{"formula": "Y₂In₃", "sg": "Fdd2, No. 43", "case": "Ga atom occupying an In lattice site (GaIn) (11-fold site), sublattice concentration 1/18", "xc": "r²SCAN", "density of states within about 0.4 eV of the Fermi level [states/eV per atom]": 0.654}
{"formula": "Cu3Au-type Pd₃Sn", "case": "Ca atom occupying a Pd lattice site (CaPd), sublattice concentration 1/24", "xc": "HSE06", "calculated gap between filled and empty levels [eV]": 0.000}
{"formula": "In₃AlN₃As", "sg": "P3m1, No. 156", "case": "S atom occupying an As lattice site (SAs), sublattice concentration 1/4", "xc": "MS1", "density of states within about 0.4 eV of the Fermi level [states/eV per atom]": 0.049}
{"formula": "IrCo₄Al₅", "sg": "Cmmm, No. 65", "case": "(100) surface, slab thickness = 8.1 Å", "xc": "LDA", "work function [eV]": 4.99}
{"formula": "CdSbP", "sg": "C2", "case": "(100) surface, 8.8 Å film", "xc": "MS0", "electron affinity [eV]": 4.05}
{"formula": "rock-salt CaTe", "xc": "GAM", "bulk modulus [GPa]": 33, "experiment": "bulk modulus 42 GPa (NaCl type, mean cation polyhedral modulus, equals crystal's by symmetry)"}
{"formula": "CaGaI₃", "sg": "C2/m, No. 12", "case": "(110) surface, slab thickness = 12.9 Å", "xc": "PET-OMAD-S (machine-learned potential)", "surface energy [J/m2]": 0.17}
{"formula": "Np₂Se₅", "sg": "P4₂/nmc, No. 137", "case": "(001) surface, slab thickness = 5.2 Å", "xc": "r²SCAN", "remark": "doubtful: it includes the strain energy of another functional's geometry", "surface energy [J/m2]": 0.25}
{"formula": "Zr₂TiS₆", "case": "neutral vacant Zr site (VZr) in a sheet, calculated in a cell of 27 atoms", "xc": "HISS", "remark": "doubtful", "electron affinity [eV]": 5.24}
{"formula": "Nb₂PtAl₃", "sg": "P6₃/mmc, No. 194", "case": "(10-10) surface, slab thickness = 4.5 Å", "xc": "r2SCAN+SOC", "density of states within about 0.2 eV of the Fermi level [states/eV per atom]": 0.930}
{"formula": "Pt₅Al", "sg": "P-62m, No. 189", "case": "(10-10) surface, slab thickness = 12.4 Å", "xc": "HSE06", "density of states within about 0.2 eV of the Fermi level [states/eV per atom]": 0.594}
{"formula": "CuTiGe", "sg": "Pnma, No. 62", "case": "(010) surface, slab thickness = 5.7 Å", "xc": "HSE06", "remark": "doubtful: it includes the strain energy of another functional's geometry", "surface energy [J/m2]": 1.89}
{"formula": "NbW₃S₂Se₆", "sg": "Imm2, No. 44", "xc": "optB86b-vdW", "density of states within about 0.4 eV of the Fermi level [states/eV per atom]": 0.353}
{"formula": "Cd₆HgTe₇", "sg": "R3m, No. 160", "case": "neutral Cd-on-Te antisite defect (CdTe) (site 2 of 7), calculated in a cell of 42 atoms", "xc": "r²SCAN", "remark": "doubtful", "calculated widest gap near the Fermi level [eV]": 0.534}
{"formula": "GaAlAs2", "sg": "P3m1", "case": "Sn substituting for Ga (site 1 of 3), 1 in 12", "xc": "HSE06", "calculated gap between filled and empty levels [eV]": 0.000}
{"formula": "KRhSe2", "sg": "R-3m", "case": "(11-20) surface, 9.6 Å film", "xc": "PBEsol", "surface energy [J/m2]": 0.73}
{"formula": "Ti2Pd3Ag", "sg": "P4/mmm", "xc": "EAM (force field)", "shear modulus (Hill average) [GPa]": 33.58, "Young's modulus (Hill average) [GPa]": 92.58, "elastic constant C11 [GPa]": 183.3, "elastic constant C12 [GPa]": 78.24, "elastic constant C13 [GPa]": 117.4, "elastic constant C33 [GPa]": 150.6}
{"formula": "rock-salt InP", "sg": "Fm-3m", "case": "Sn substituting for P, 1 in 27", "xc": "MACE-MPA-0 (machine-learned potential)", "substitution energy [eV]": 0.37}
{"formula": "Pt₃Ag₅", "sg": "P4/mmm, No. 123", "case": "(110) surface, slab thickness = 5.9 Å", "xc": "r²SCAN", "density of states within about 0.2 eV of the Fermi level [states/eV per atom]": 0.743}
{"formula": "MgZnPb₄Sn₄Te₁₀", "sg": "Pm, No. 6", "xc": "PET-OMAD-S (machine-learned potential)", "remark": "doubtful: the cell and its end members may not have kept one structure", "energy of mixing from MgPb2Sn2Te5 and ZnPb2Sn2Te5 in the R3m structure [meV/atom]": 12.25}
{"formula": "Tl₂CSe₃", "sg": "C2/c, No. 15", "xc": "LDA", "remark": "doubtful: it includes the strain energy of another functional's geometry", "energy of formation [eV/atom]": 0.19}
{"formula": "Ca₃Cu₂Ga₉", "sg": "Immm, No. 71", "case": "Si atom occupying a Ga lattice site (SiGa) (6-fold site), doped with 11.1% silicon", "xc": "HSE06", "density of states within about 0.4 eV of the Fermi level [states/eV per atom]": 0.246}
{"formula": "TiMoN", "sg": "P4/nmm, No. 129", "case": "(100) surface, slab thickness = 7.6 Å", "xc": "MS1", "remark": "doubtful: it includes the strain energy of another functional's geometry", "surface energy [J/m2]": 2.80}
{"formula": "Ge₃Si₅", "sg": "P-4m2, No. 115", "case": "neutral vacant Si site (VSi) (next to 2 Ge and 2 Si), supercell of 32 atoms, under germanium-rich conditions", "xc": "HSE06", "remark": "doubtful: it includes the strain energy of another functional's geometry", "defect formation energy [eV]": 3.57}
{"formula": "Sr₈Ca", "sg": "I4/mmm, No. 139", "xc": "PBEsol", "volume [Å³/atom]": 50.5}
{"formula": "Ba₂PtAuAl₄", "sg": "Amm2, No. 38", "case": "(010) surface, slab thickness = 4.3 Å", "xc": "r²SCAN", "density of states within about 0.2 eV of the Fermi level [states/eV per atom]": 0.576}
{"formula": "LuOBr", "sg": "R-3m, No. 166", "case": "two-dimensional crystal, thickness 1 layer", "xc": "PET-OMAD-S+D3(BJ) (machine-learned potential)", "cleavage energy [J/m2]": 0.41}
{"formula": "Sc₄FeCo₃", "sg": "I4/mmm, No. 139", "case": "Ga atom occupying a Co lattice site (GaCo) (site 1 of 2), sublattice concentration 1/12", "xc": "OFR2", "remark": "doubtful: it includes the strain energy of another functional's geometry", "substitution energy [eV]": -0.37}
{"formula": "Sn₃Ge₈Si", "sg": "Cm, No. 8", "xc": "HSE06", "calculated gap between filled and empty levels [eV]": 0.079}
{"formula": "spinel CdIn₂Se₄", "case": "neutral In-on-Cd antisite defect (InCd), 28-atom supercell, referenced to the pure elements", "xc": "PET-OMat-S (machine-learned potential)", "defect formation energy [eV]": 0.27}
{"formula": "Pb₂CdSn₂S₅", "sg": "R-3m, No. 166", "case": "(11-20) surface, slab thickness = 6.1 Å", "xc": "HSE06", "electron affinity [eV]": 4.37}
{"formula": "Sr₂SnI₆", "sg": "C2/m, No. 12", "xc": "LDA", "hole mass (harmonic mean over directions) [m_e]": 1.213}